r²SCAN+rVV10 predicts that the reaction [C2H2N3]* + Hf(NMe2)4 → NMe2* + [C2H2N3]Hf(NMe2)3 (Hf(NMe2)4 = tetrakis(dimethylamido)hafnium) at a full inhibitor layer of 1,2,4-triazole (bound by triazole + OH* → C2H2N3* + H2O; 3.4 per nm²) on amorphous SiO₂ surface bearing 4.1 OH groups per nm² (1.45 nm² supercell) (remark: not checked against measurements; from a constrained structure, not a true saddle; one patch of a glass that a learned potential made; the slab has a lower form) has an ETS − E(separated reactants) of -0.30 eV and an Ea from the adsorbed state of 0.77 eV.